Formula; Symmetry; System; Functional; Result
InNb6Te8; P-3; -; r2SCAN+rVV10; calculated band gap 0.00 eV
DyMoB4; Pbam; -; r2SCAN; volume 10.5 Å³/atom
PdSb3As3P; Pm-3m; -; LDA; volume 20.9 Å³/atom
CsReO4; Pnma; -; r2SCAN; calculated band gap 4.94 eV
Sc4Hf3Ga; P-6m2; -; a learned potential, Reuss's bound at 300 K, on a structure that the potential relaxed and DFT didn't; Reuss bulk modulus at 300 K by a learned potential 77 GPa
CaAu2Ge2; I4/mmm; -; r2SCAN; "highest vibration at Γ, without the longitudinal shift 246 cm⁻¹; lowest optical vibration 11 cm⁻¹; frequency of Ca in step with its own copies 126 cm⁻¹"
ZnSiAs2; P-42c; -; r2SCAN+rVV10; volume 21.2 Å³/atom
CaThB4C4; P4/m; -; PBEsol; "density 5.65 g/cm³; states at Fermi level 0.22 per eV per atom"
zinc-blende MgTe; -; temperature: 300; Boltzmann equation in PET-MAD (on a structure that the potential relaxed and DFT didn't); "mean lattice thermal conductivity at 300 K by the Boltzmann equation in a learned potential 17.00 W/(m K); lattice thermal conductivity in its best direction at 300 K by the Boltzmann equation in a learned potential 17.00 W/(m K); lattice thermal conductivity in its worst direction at 300 K by the Boltzmann equation in a learned potential 17 W/(m K); ratio of the best direction's lattice thermal conductivity to the worst's at 300 K by the Boltzmann equation in a learned potential 1.00; mean lattice thermal conductivity with one isotope of each element at 300 K by the Boltzmann equation in a learned potential 17.90 W/(m K); mean width of the phonons, as a share of their frequency, at 300 K by the Boltzmann equation in a learned potential 0.9 %"
Rb2NaYCl6; Fm-3m; -; r2SCAN+rVV10; net magnetic moment 0.00 μB/atom
CuBeGe2SiAs5; P1; -; HSE06; calculated band gap 1.10 eV
Fe2P-type Pt2Ge; P-62m; compare: structure; LDA against the same structure; energy in LDA above the lower structure in its try's report 34 meV per atom